Computed values

Crystal & Space group & System & Theory & Result \\
\hline
B4N3P & Imm2, no. 44 & - & GFN1-xTB (tight binding) & mean electron effective mass 0.83 m_e \\
In3Pt2 & P-3m1, no. 164 & Au substitutional on In (11-fold site), 1 in every 18 substituted & DFT-r2SCAN & lattice constant a 4.562 Å; lattice constant c 5.561 Å; mean distance from the doped site to its 11 nearest neighbours 2.997 Å; change in volume per atom -0.361 % \\